Calculated properties

Formula, Space group, Case, Theory, Result
Zr3Se, Cmcm, under uniaxial strain of +4.5% in the [010] direction, DFT-r2SCAN, distance from Se to its farthest first-shell neighbor 3.109 Å; avg. transverse strain ε_T -1.206 %
BiSb3S2Se2Te2, Pm, -3.6% uniaxial strain along [100], HSE06+D3, distance from Se to its farthest first-shell neighbor 3.041 Å; avg. transverse strain ε_T 1.145 %
β-tin selenide, -, under uniaxial strain of -1% in the [001] direction, r2SCAN+rVV10, distance from Se to its farthest first-shell neighbor 3.002 Å; avg. transverse strain ε_T 0.275 %
CsPrCdSe3, Cmcm, (001) plane strained biaxially by -1%, DFT-PBEsol, distance from Se to its farthest first-shell neighbor 2.979 Å; (001) out-of-plane strain 0.319 %
ordered CdSe0.75Te0.25, Cm, (100) plane strained biaxially by -1.2%, DFT-r2SCAN, distance from Se to its farthest first-shell neighbor 2.685 Å; (100) out-of-plane strain 1.039 %
In2AlGaSe6, P1, -, DFT-HSE06, distance from Se to its farthest first-shell neighbor 2.648 Å
Mg2HgZnSe3S, Cm, at 4.5 GPa, DFT-HSE06, distance from Se to its farthest first-shell neighbor 2.628 Å; ΔV/V_0 -6.829 %
Hg3TeSe2, Cmc21, -, DFT-r2SCAN, distance from Se to its farthest first-shell neighbor 2.695 Å
indium(I) selenide (In2Se), C2/m, (100) plane strained biaxially by -1.2%, DFT-PBEsol, distance from Se to its farthest first-shell neighbor 2.891 Å; (100) out-of-plane strain 1.882 %
Sb2O2Se, Immm, at a pressure of 1 GPa, DFT-r2SCAN, distance from Se to its farthest first-shell neighbor 2.859 Å; ΔV/V_0 -1.159 %
Mg4Zn3CdSe8, C2, +1.5% uniaxial strain along [001], DFT-HSE06, distance from Se to its farthest first-shell neighbor 2.640 Å; avg. transverse strain ε_T -0.495 %
Mo3S2Se4, Cm, +1.5% biaxial strain in the (001) plane, r2SCAN+D3(BJ), distance from Se to its farthest first-shell neighbor 2.535 Å; (001) out-of-plane strain -0.466 %